DFT results

* Rh deposition on a Rh(111) substrate by thermal ALD with sequential exposures to Rh(C5H5)(1,3-C4H6) and H2, doses: 10 Pa for 2 s then 100 Pa for 10 s, with 5 s purges: a mean-field microkinetic model on optB88-vdW//rev-vdW-DF2 (worse than guessing on published processes) (remark: this model missed its lab check; the precursor already loosens a ligand as it lands; the model has no sink for the precursor's carbon, so any that stays limits growth; no growth of Rh, with solid C favoured; that may be false, as this functional puts deposition too far uphill) net Rh loading per cycle at T = 100 °C 0.11 atoms/nm²